DFT results

compound  space group  case  method  calculated band gap [eV]
GaAl₂As₃  I-4m2  +1.2% biaxial strain in the (110) plane  DFT-r2SCAN  1.63
NbWMo  P3m1  -  DFT-HSE06  0.00